formula; space group; system; functional; remark; result
Cu3TaTe2Se2; Cmm2; -; r2SCAN+rVV10; -; E_form -0.43 eV atom⁻¹
KCaSb; P4/nmm; -; HSE06; -; "calculated Eg^dir 2.34 eV; calculated band gap including spin-orbit coupling 2.14 eV"
Sb3AsTe6(10-2) surface; P21/m; -; r2SCAN; -; surface formation energy 0.07 J m-2
NaBa16Cu31O32(310) surface; C2/m; -; r2SCAN; -; surface formation energy 0.72 J m-2
Ni4Pt5(105) surface; I4/mmm; -; r2SCAN+rVV10; -; surface formation energy 2.41 J m-2
ZrMoSi; Pnma; (101) surface; LDA; -; work function 3.94 eV
LiSc8In23; P4/mmm; dilute Li solute; r2SCAN; -; "enthalpy of solution of the dopant -0.80 eV; dissolution energy per dopant atom at saturation -0.13 eV; solute misfit volume ΔV -10.0 Å3; dopant–vacancy binding energy -0.03 eV"
V5S4; I4/m; -; PBEsol; -; E_form -1.05 eV atom⁻¹
MgSb2(PO4)2(OH)2; P1; -; HSE06 with spin-orbit coupling; -; "ΔEg (smallest vertical gap minus band gap, HSE06 with SOC) 0.01 eV; HSE06 band gap reduction due to spin-orbit coupling 0.05 eV"
Rh3Bi2S2; C2/m; -; r2SCAN+rVV10; -; calculated VBM–CBM gap 0.00 eV
Ga24ZrSi7C8N24; Cm; -; r2SCANh; -; net magnetization 0.00 μ_B/atom
CaNi5; P6/mmm; -; r2SCAN; another defect is cheaper; lowest antisite pair formation energy 3.56 eV